Simulation summary

Formula & Symmetry & System & Method & Lattice thermal conductivity along c at 300 K by the Boltzmann equation in r2SCAN [W/(m K)] & Rise in the lattice thermal conductivity in r2SCAN at 300 K with one isotope of each element [%] \\
\hline
orthorhombic MgGeN2 & Pna21 & temperature: 300 & DFT-r2SCAN & 67.65 & 10.4 \\